Computed values

With HSE06 ΔSCF on r2SCAN+rVV10 geometries, we obtain for a surface Ge atom (bonded to 3 Ge, and to W of the adsorbate; 0.4 Å below the adsorbate-free surface's top heavy atom; one of 2 alike) beside the adsorbed product of the step WF5* → WF4* + F* (earlier: WF6 dissociates at its bond to F) on bare Ge(100), with buckled dimers (p(2×2)) (coverage 0.78 per nm²) (remark: its lab check passed, but had no case like this; a 3p hole stands in for the 3d one; the product may have lower forms; less sure, as electrons probably drifted into a level that the hole pulls down) a Ge 3d5/2 binding energy (referenced to the vacuum level of the adsorbate-free surface, calibrated to one measured line) of 33.62 eV and a Ge 3d5/2 BE shift from the substrate signal of -0.21 eV.